Heusler Ni2HfGa, DFT-r2SCAN optimised crystal structure / DFT-PBEsol / ballistic conductance per area (across the (001) plane): 0.682 ×10¹⁵ S/m² / ballistic conductance per area (across the (110) plane): 0.747 ×10¹⁵ S/m² / ballistic conductance per area (across the (111) plane): 0.799 ×10¹⁵ S/m²
corundum (Al2O3), V(Al)-F(O) associate, charge 0, spin 1, about C1 symmetry, nucleus: Al with 6 O at 1.82 to 1.99 Å, 1.93 Å from the atom with the most spin / PBEsol on HSE06 geometries / quadrupole coupling eQVzz/h of ²⁷Al: 3.33 MHz / net spin on the atom (in its Voronoi cell): -0.003 electrons